Simulation summary

| Formula | Case | Functional | Remark | Result |
|---|---|---|---|---|
| a-InGaO (In:Ga = 1:2) | O atom (neighbours Ga at 1.89 Å (which has 3 O), In at 2.12 Å (5 O), In at 2.31 Å (5 O), In at 2.38 Å (6 O); 3.38 Å from the defect) at an O vacancy (charge +1; the missing O was bonded to 3 Ga; nearest metals Ga at 1.8 Å, Ga at 2.0 Å, Ga at 2.2 Å, In at 3.3 Å and Ga at 3.4 Å) | r²SCAN | a learned potential made the glass; this form is never the stable one in HSE06 | net s spin on the atom (in its PAW sphere) 0.006 electrons; net p spin on the atom (in its PAW sphere) 0.075 electrons |
| a-InZnO (In:Zn = 1:2) | H atom (neighbours Zn at 1.74 Å (which has 3 O), Zn at 1.85 Å (4 O), In at 2.04 Å (4 O); nearest O at 2.58 and 2.65 Å) at an O vacancy holding one H (charge 0; as H on metal; the missing O was bonded to 1 In and 2 Zn; nearest metals Zn at 1.8 Å, Zn at 2.0 Å, In at 2.1 Å, In at 3.2 Å and Zn at 3.3 Å) | r²SCAN | a learned potential made the glass; it may ionize in a larger cell; this form is never the stable one in HSE06 | net s spin on the atom (in its PAW sphere) 0.004 electrons |
| amorphous Ga2O3 | Ga atom (neighbours O at 1.84, 1.85, 1.87 and 1.89 Å; nearest metal Ga at 2.93 Å; 4.32 Å from the defect) at an O vacancy (charge +1; the missing O was bonded to 3 Ga; nearest metals Ga at 1.7 Å, Ga at 2.1 Å, Ga at 2.4 Å, Ga at 3.2 Å and Ga at 3.4 Å) | r²SCAN | a learned potential made the glass; this form is never the stable one in HSE06 | net s spin on the atom (in its PAW sphere) 0.003 electrons; net p spin on the atom (in its PAW sphere) 0.002 electrons; net d spin on the atom (in its PAW sphere) 0.000 electrons |
| amorphous InGaZnO_x (In/Ga/Zn molar ratio 5/1/6) | O atom (neighbours Zn at 1.95 Å (which has 4 O), Zn at 1.98 Å (5 O), Zn at 2.03 Å (4 O), In at 2.17 Å (5 O); 2.93 Å from the defect) at an O vacancy (charge +1; the missing O was bonded to 1 In, 1 Ga and 2 Zn; nearest metals Ga at 1.6 Å, In at 2.1 Å, Zn at 2.2 Å, Zn at 2.9 Å and Zn at 2.9 Å) | r²SCAN | a learned potential made the glass; it may ionize in a larger cell; this form is never the stable one in HSE06 | net s spin on the atom (in its PAW sphere) 0.006 electrons; net p spin on the atom (in its PAW sphere) 0.069 electrons |
| amorphous InGaZnO4 | In atom (neighbours O at 2.08, 2.18, 2.23, 2.28 and 2.33 Å; nearest metal Zn at 3.03 Å; 2.13 Å from the defect) with the most spin in its sphere at an O vacancy (charge +1; the missing O was bonded to 2 In and 2 Zn; nearest metals Zn at 1.9 Å, In at 2.1 Å, In at 2.4 Å, Ga at 3.0 Å and Zn at 3.4 Å) | HSE06 on r²SCAN geometries | a learned potential made the glass; it may ionize in a larger cell; this form is never the stable one in HSE06 | net s spin on the atom (in its PAW sphere) 0.075 electrons; net p spin on the atom (in its PAW sphere) 0.057 electrons; net d spin on the atom (in its PAW sphere) 0.012 electrons |
| a-GaZnO (Ga:Zn = 2:1) | Ga atom (neighbours O at 1.84, 1.87 and 1.88 Å; nearest metal Zn at 2.80 Å; 2.07 Å from the defect) with the most spin in its sphere at an O vacancy (charge +1; the missing O was bonded to 2 Ga and 1 Zn; nearest metals Zn at 1.9 Å, Ga at 2.1 Å, Ga at 2.3 Å, Ga at 3.5 Å and Zn at 3.8 Å) | HSE06 on r²SCAN geometries | a learned potential made the glass; this form is never the stable one in HSE06 | net s spin on the atom (in its PAW sphere) 0.083 electrons; net p spin on the atom (in its PAW sphere) 0.108 electrons; net d spin on the atom (in its PAW sphere) 0.011 electrons |
| amorphous Ga-Zn oxide (Ga:Zn = 5:1) | O atom (neighbours Ga at 1.77 Å (which has 3 O), Ga at 1.89 Å (5 O); 2.58 Å from the defect) at an O vacancy holding one H (charge 0; as H on metal; the missing O was bonded to 3 Ga; nearest metals Ga at 1.7 Å, Ga at 1.8 Å, Ga at 2.4 Å, Ga at 3.4 Å and Ga at 3.7 Å) | LAK on r²SCAN geometries | a learned potential made the glass; this form is never the stable one in HSE06 | net s spin on the atom (in its PAW sphere) 0.004 electrons; net p spin on the atom (in its PAW sphere) 0.118 electrons |
| a-GaZnO (Ga:Zn = 1:1) | Zn atom (neighbours O at 1.92, 1.95, 2.01 and 2.07 Å; nearest metal Zn at 2.73 Å; 4.29 Å from the defect) at interstitial H (charge 0; as H on metal; nearest metals Zn at 1.7 Å, Zn at 1.8 Å, Ga at 3.2 Å, Ga at 3.3 Å and Ga at 3.3 Å) | r²SCAN | a learned potential made the glass; the structure isn't a minimum in HSE06; this form is never the stable one in HSE06 | net s spin on the atom (in its PAW sphere) -0.002 electrons; net p spin on the atom (in its PAW sphere) 0.000 electrons; net d spin on the atom (in its PAW sphere) 0.005 electrons |
| amorphous In-Ga-Zn oxide (In:Ga:Zn = 3:2:1) | In atom (neighbours O at 2.00, 2.12, 2.16 and 2.19 Å; nearest metal Ga at 2.83 Å; 1.94 Å from the defect) at an O vacancy (charge +1; the missing O was bonded to 3 In and 1 Ga; nearest metals Ga at 1.5 Å, In at 1.9 Å, In at 2.3 Å, In at 2.9 Å and Ga at 3.7 Å) | r²SCAN | a learned potential made the glass; this form is never the stable one in HSE06 | net s spin on the atom (in its PAW sphere) 0.027 electrons; net p spin on the atom (in its PAW sphere) 0.043 electrons; net d spin on the atom (in its PAW sphere) 0.016 electrons |
| amorphous InGaZnO_x (In/Ga/Zn molar ratio 1/1/4) | Zn atom (neighbours O at 1.91, 1.95, 1.97 and 2.06 Å; H at 1.76 Å; nearest metal Ga at 3.08 Å; 1.76 Å from the defect) at interstitial H (charge 0; as H on metal; nearest metals Zn at 1.7 Å, Zn at 1.8 Å, Ga at 3.1 Å, Ga at 3.2 Å and Zn at 3.7 Å) | LAK on r²SCAN geometries | a learned potential made the glass; the structure isn't a minimum in HSE06; this form is never the stable one in HSE06 | net s spin on the atom (in its PAW sphere) -0.015 electrons; net p spin on the atom (in its PAW sphere) -0.010 electrons; net d spin on the atom (in its PAW sphere) 0.102 electrons |
| amorphous InGaZnO_x (In/Ga/Zn molar ratio 3/1/1) | O atom (neighbours Ga at 1.92 Å (which has 3 O), Zn at 1.95 Å (4 O), In at 2.06 Å (4 O), In at 2.31 Å (5 O); 2.47 Å from the defect) at an O vacancy (charge +1; the missing O was bonded to 2 In, 1 Ga and 1 Zn; nearest metals Ga at 1.6 Å, In at 2.2 Å, In at 2.3 Å, Zn at 2.6 Å and Ga at 3.2 Å) | LAK on r²SCAN geometries | a learned potential made the glass; the structure isn't a minimum in HSE06; it may ionize in a larger cell; this form is never the stable one in HSE06 | net s spin on the atom (in its PAW sphere) 0.009 electrons; net p spin on the atom (in its PAW sphere) 0.063 electrons |
| a-InGaO (In:Ga = 1:5) | In atom (neighbours O at 2.06, 2.11, 2.15, 2.17 and 2.29 Å; nearest metal Ga at 3.15 Å; 2.58 Å from the defect) at an O vacancy (charge +1; the missing O was bonded to 1 In and 2 Ga; nearest metals Ga at 1.5 Å, Ga at 2.5 Å, In at 2.6 Å, In at 3.4 Å and Ga at 3.6 Å) | r²SCAN | a learned potential made the glass; this form is never the stable one in HSE06 | net s spin on the atom (in its PAW sphere) 0.005 electrons; net p spin on the atom (in its PAW sphere) 0.002 electrons; net d spin on the atom (in its PAW sphere) 0.002 electrons |
| amorphous InGaZnO_x (In/Ga/Zn molar ratio 1/2/1) | Zn atom (neighbours O at 1.89, 1.95 and 1.97 Å; nearest metal Ga at 2.85 Å; 1.75 Å from the defect) at an O vacancy (charge +1; the missing O was bonded to 2 Ga and 1 Zn; nearest metals Zn at 1.8 Å, Ga at 1.8 Å, Ga at 2.9 Å, Ga at 3.2 Å and Ga at 3.2 Å) | HSE06 on r²SCAN geometries | a learned potential made the glass; this form is never the stable one in HSE06 | net s spin on the atom (in its PAW sphere) 0.022 electrons; net p spin on the atom (in its PAW sphere) 0.037 electrons; net d spin on the atom (in its PAW sphere) 0.016 electrons |
| amorphous InGaZnO_x (In/Ga/Zn molar ratio 1/1/2) | H atom (neighbours Ga at 1.66 Å (which has 3 O), Zn at 1.83 Å (3 O), In at 2.20 Å (5 O); nearest O at 2.65 and 2.66 Å) at an O vacancy holding one H (charge 0; as H on metal; the missing O was bonded to 1 In, 1 Ga and 2 Zn; nearest metals Zn at 1.9 Å, Ga at 2.0 Å, In at 2.1 Å, Zn at 2.3 Å and Zn at 3.4 Å) | HSE06 on r²SCAN geometries | a learned potential made the glass; it may ionize in a larger cell; this form is never the stable one in HSE06 | net s spin on the atom (in its PAW sphere) 0.001 electrons |
| amorphous In-Ga-Zn oxide (In:Ga:Zn = 1:3:2) | O atom (neighbours Ga at 1.84 Å (which has 3 O), Zn at 2.15 Å (4 O), In at 2.40 Å (6 O), In at 2.44 Å (6 O); 2.35 Å from the defect) at an O vacancy (charge +1; the missing O was bonded to 1 In and 3 Ga; nearest metals Ga at 1.6 Å, Ga at 1.8 Å, Ga at 2.3 Å, In at 2.4 Å and Ga at 3.2 Å) | r²SCAN | a learned potential made the glass; this form is never the stable one in HSE06 | net s spin on the atom (in its PAW sphere) 0.005 electrons; net p spin on the atom (in its PAW sphere) 0.081 electrons |
| amorphous In-Ga-Zn oxide (In:Ga:Zn = 1:4:1) | Ga atom (neighbours O at 1.83, 1.88, 1.89 and 1.96 Å; nearest metal Ga at 2.94 Å; 1.82 Å from the defect) at an O vacancy (charge +1; the missing O was bonded to 1 In and 2 Ga; nearest metals Ga at 1.8 Å, Ga at 1.9 Å, In at 2.2 Å, Ga at 3.0 Å and Ga at 3.2 Å) | r²SCAN | a learned potential made the glass; this form is never the stable one in HSE06 | net s spin on the atom (in its PAW sphere) 0.016 electrons; net p spin on the atom (in its PAW sphere) 0.021 electrons; net d spin on the atom (in its PAW sphere) 0.011 electrons |
| amorphous Ga-Zn oxide (Ga:Zn = 1:5) | Ga atom (neighbours O at 1.80, 1.81 and 1.87 Å; nearest metal Ga at 2.67 Å; 1.4 Å from the defect) at an O vacancy (charge +1; the missing O was bonded to 2 Ga and 1 Zn; nearest metals Ga at 1.4 Å, Ga at 1.7 Å, Zn at 2.6 Å, Zn at 3.1 Å and Zn at 3.2 Å) | r²SCAN | a learned potential made the glass; the structure isn't a minimum in HSE06; this form is never the stable one in HSE06 | net s spin on the atom (in its PAW sphere) 0.034 electrons; net p spin on the atom (in its PAW sphere) 0.079 electrons; net d spin on the atom (in its PAW sphere) 0.017 electrons |
| a-InGaO (In:Ga = 1:1) | In atom (neighbours O at 2.03, 2.08, 2.09, 2.20 and 2.30 Å; nearest metal Ga at 3.22 Å; 5.12 Å from the defect) at an O vacancy (charge +1; the missing O was bonded to 3 Ga; nearest metals Ga at 1.8 Å, Ga at 2.0 Å, Ga at 2.5 Å, In at 3.4 Å and Ga at 3.9 Å) | LAK on r²SCAN geometries | a learned potential made the glass; it may ionize in a larger cell; this form is never the stable one in HSE06 | net s spin on the atom (in its PAW sphere) 0.008 electrons; net p spin on the atom (in its PAW sphere) 0.003 electrons; net d spin on the atom (in its PAW sphere) 0.001 electrons |
| amorphous In-Zn oxide (In:Zn = 1:1) | O atom (neighbours Zn at 1.91 Å (which has 3 O), Zn at 1.95 Å (4 O), In at 2.12 Å (6 O); 2.74 Å from the defect) at interstitial H (charge 0; as H on metal; nearest metals Zn at 1.6 Å, Zn at 1.9 Å, In at 2.4 Å, Zn at 3.1 Å and Zn at 3.2 Å) | LAK on r²SCAN geometries | a learned potential made the glass; the structure isn't a minimum in HSE06; this form is never the stable one in HSE06 | net s spin on the atom (in its PAW sphere) 0.003 electrons; net p spin on the atom (in its PAW sphere) 0.109 electrons |
| amorphous InGaZnO_x (In/Ga/Zn molar ratio 4/1/1) | O atom (neighbours Zn at 2.00 Å (which has 4 O), In at 2.12 Å (4 O), In at 2.16 Å (5 O), In at 2.32 Å (5 O); 3.01 Å from the defect) at an O vacancy (charge +1; the missing O was bonded to 3 In and 1 Zn; nearest metals In at 2.2 Å, In at 2.3 Å, Zn at 2.6 Å, In at 2.6 Å and Ga at 3.3 Å) | LAK on r²SCAN geometries | a learned potential made the glass; it may ionize in a larger cell; this form is never the stable one in HSE06 | net s spin on the atom (in its PAW sphere) 0.012 electrons; net p spin on the atom (in its PAW sphere) 0.052 electrons |